Calculated properties

Calculations on Y2AgAuTe (No. 187) with MACE-MPA-0 (machine-learned potential) yield an elastic constant C44 of 18.41 GPa, a Poisson's ratio (Hill average) of 0.348, a longitudinal speed of sound in a polycrystal of 3.507 km/s, a transverse speed of sound in a polycrystal of 1.693 km/s and an elastic Debye temperature of 188.9 K.
Calculations on CaSbO2Cl (No. 11) ((001)-plane biaxial strain: +1%) with DFT-PBEsol yield a static dielectric constant of 14.
Calculations on KSbTe2 (C2/c) with PET-MAD-S 1.6 (machine-learned potential) yield a volume of 41 Å³ per atom.
With MACE-MPA-0+D3(BJ) (machine-learned potential), we obtain for AlClI2 (No. 1) a highest zone-centre vibration of the computed cell of 348.6 cm⁻¹.
Calculations on Cs2HgGeSe4 (No. 82) with HLE17 yield a hole mass (harmonic mean over directions) of 1.677 m_e.
Calculations on HfTaNb (I4mm) with DFT-PBEsol yield a density of 13.27 g/cm³, a mean distance to the nearest neighbour of 2.827 Å, a lattice constant a of 3.341 Å, a lattice constant c of 10.14 Å and a mean distance from the Hf site to its 14 nearest neighbours of 3.125 Å.
With DFT-HSE06, we obtain for WNbC2 (No. 160) a volume of 11 Å³ per atom.
Calculations on LiSrP (P-6m2) with DFT-r2SCAN yield a lattice constant a of 4.284 Å, a lattice constant c of 4.249 Å, a density of 3.087 g/cm³, a mean distance to the nearest neighbour of 2.736 Å and a mean distance from Sr to its 12 nearest neighbours of 3.260 Å.
Calculations on VGaFe2 (No. 123) with DFT-r2SCAN yield a lowest optical phonon at the zone centre (negative if imaginary) of 159.8 cm⁻¹.
Calculations on Zn2PN3 (No. 36) ((010)-plane biaxial strain: -2%) with DFT-PBEsol yield an energy relative to the unstrained cell of 9.514 meV/atom and a mean in-plane stress, positive in tension of -7.414 GPa.
Calculations on NaInS2 (No. 122) with DFT-r2SCAN yield a theoretical band gap of 2.5 eV. When NaInS2 (R-3m) is measured, the band gap is 2.3 eV.
Calculations on TaTi2W3 (No. 123) with PBEsol+DMFT yield a largest lasting moment of a d shell in the paramagnet of 0.144 μB, a largest instantaneous moment of a d shell of 1.596 μB and a mass enhancement of the quasiparticles of 1.055.